Calculated properties

1. triclinic AgZn2WO6 (space group P1, no. 1): r2SCAN shifted to the HSE06 gap refractive index at 589 nm (at 51° from c) 2.29, refractive index at 589 nm (at 47° from a) 2.98, refractive index at 589 nm (at 40° from b) 4.05
2. monoclinic SrV3O8 (space group C2/m, no. 12): r2SCAN+U shifted to the HSE06 gap refractive index at 589 nm (at 8° from c) 2.09, refractive index at 589 nm (along b) 2.14, refractive index at 589 nm (nearly perpendicular to the bc plane) 2.17
3. orthorhombic K3NbSe4 (space group Pnma, no. 62): r2SCAN+rVV10 shifted to the HSE06 gap refractive index at 589 nm (along a) 2.42, refractive index at 589 nm (along b) 2.47, refractive index at 589 nm (along c) 2.40
4. triclinic CuIn3Se5 (space group P1, no. 1): r2SCAN+rVV10 shifted to the HSE06 gap refractive index at 589 nm (at 34° from c) 3.00, refractive index at 589 nm (at 10° from a) 3.07, refractive index at 589 nm (nearly perpendicular to the ac plane) 3.14